Simulation summary

Crystal	Case	Functional	Remark	Oxygen K-edge photoabsorption cross section at peak 1 of 4 [Mb]	σ_peak (O K-edge, 2nd of 4 peaks) [Mb]	σ_peak (O K-edge XAS, peak 3 of 4) [Mb]	Peak absorption cross section σ_peak at the oxygen K edge (4th peak out of 4) [Mb]
low-density a-InGaZnO4 (ρ = 4.75 g/cm³)	O atom (neighbours Ga at 1.82 Å (which has 4 O), Zn at 1.95 Å (4 O), In at 2.08 Å (5 O)), defect-free, melt-quenched sample 4, broadened by 1 eV, energy scale aligned to the experimental peak of ZnO	LAK with a full core hole on r²SCAN geometries	not checked against measurements; a learned potential made the glass	0.98	0.82	0.69	0.55